We ran scalar-relativistic PBE0 on an isolated pair of neutral Sc and Sb atoms (lowest electronic state found, head-on collision, by centre-of-mass energy) (remark: not checked against measurements) and found that its distance of closest approach r0 at E = 1000 eV is 0.607 angstrom and its distance of closest approach r0 at E = 3000 eV is 0.4176 angstrom. We ran scalar-relativistic r2SCAN on a single gas-phase pair of neutral P and Re atoms (energies in the center-of-mass system, collision at zero impact parameter, lowest state found) (remark: not checked against measurements) and found that its distance of closest approach r0 at E = 1000 eV is 0.574 angstrom and its distance of closest approach r0 at E = 3000 eV is 0.4042 angstrom. When a single gas-phase pair of neutral Cd and Te atoms (energies in the center-of-mass system, collision at zero impact parameter, lowest state found) is calculated with scalar-relativistic Hartree-Fock (remark: not checked against measurements), the distance of closest approach r0 at E = 1 eV is 2.290 angstrom, the distance of closest approach r0 at E = 3 eV is 2.083 angstrom, the distance of closest approach r0 at E = 10 eV is 1.801 angstrom, the distance of closest approach r0 at E = 30 eV is 1.530 angstrom, the distance of closest approach r0 at E = 100 eV is 1.242 angstrom and the distance of closest approach r0 at E = 300 eV is 0.996 angstrom. We ran scalar-relativistic PBE0 on a single gas-phase pair of neutral Ni and Rb atoms (energies in the center-of-mass system, collision at zero impact parameter, lowest state found) (remark: not checked against measurements) and found that its distance of closest approach r0 at E = 1 eV is 1.928 angstrom, its distance of closest approach r0 at E = 3 eV is 1.710 angstrom, its distance of closest approach r0 at E = 10 eV is 1.483 angstrom, its distance of closest approach r0 at E = 30 eV is 1.262 angstrom, its distance of closest approach r0 at E = 100 eV is 1.010 angstrom and its distance of closest approach r0 at E = 300 eV is 0.800 angstrom. We ran scalar-relativistic r2SCAN on a single gas-phase pair of neutral Fe and Cs atoms (energies in the center-of-mass system, collision at zero impact parameter, lowest state found) (remark: not checked against measurements) and found that its distance of closest approach r0 at E = 1 eV is 2.108 angstrom, its distance of closest approach r0 at E = 3 eV is 1.895 angstrom, its distance of closest approach r0 at E = 10 eV is 1.621 angstrom, its distance of closest approach r0 at E = 30 eV is 1.373 angstrom, its distance of closest approach r0 at E = 100 eV is 1.096 angstrom and its distance of closest approach r0 at E = 300 eV is 0.865 angstrom. We ran scalar-relativistic Hartree-Fock on an isolated pair of neutral He and Cd atoms (lowest electronic state found, head-on collision, by centre-of-mass energy) (remark: not checked against measurements) and found that its distance of closest approach r0 at E = 1000 eV is 0.2786 angstrom and its distance of closest approach r0 at E = 3000 eV is 0.157 angstrom. We ran scalar-relativistic CCSD(T) on an isolated pair of neutral Zn and Ag atoms (lowest electronic state found, head-on collision, by centre-of-mass energy) (remark: not checked against measurements) and found that its distance of closest approach r0 at E = 1 eV is 2.000 angstrom, its distance of closest approach r0 at E = 3 eV is 1.832 angstrom, its distance of closest approach r0 at E = 10 eV is 1.599 angstrom, its distance of closest approach r0 at E = 30 eV is 1.364 angstrom and its distance of closest approach r0 at E = 100 eV is 1.103 angstrom. We ran scalar-relativistic Hartree-Fock on an isolated pair of neutral Rh and Tl atoms (lowest electronic state found, head-on collision, by centre-of-mass energy) (remark: not checked against measurements; lacks spin-orbit coupling, which matters here) and found that its distance of closest approach r0 at E = 1 eV is 2.307 angstrom, its distance of closest approach r0 at E = 3 eV is 2.109 angstrom, its distance of closest approach r0 at E = 10 eV is 1.833 angstrom, its distance of closest approach r0 at E = 30 eV is 1.567 angstrom, its distance of closest approach r0 at E = 100 eV is 1.265 angstrom and its distance of closest approach r0 at E = 300 eV is 1.001 angstrom.